First-principles data

Formula, Symmetry, System, Functional, Remark, Formation energy E_f [eV]
trigonal ordered In0.75Ga0.25Se, P3m1, "neutral In vacancy (V_In) (site 3 of 3), relative to the pure elements, supercell of 32 atoms", PET-OMAD-S (machine-learned potential), doubtful: it includes the strain energy of another functional's geometry, 2.1
trigonal SSeTeZn3, P3m1, "neutral antisite Te on the S sublattice (Te_S), relative to the pure elements, supercell of 24 atoms", PBE, doubtful: it includes the strain energy of another functional's geometry, 1.0
rhombohedral ordered Mg0.8Zn0.2O, R-3m, "neutral O vacancy (V_O) (site 3 of 3), relative to the pure elements, supercell of 40 atoms", SevenNet-0 (machine-learned potential), -, 5.8
orthorhombic Al2As5B2Ga, Imm2, "neutral Al vacancy (V_Al) (site 2 of 2), relative to the pure elements, supercell of 50 atoms", MACE-MPA-0 (machine-learned potential), -, 1.8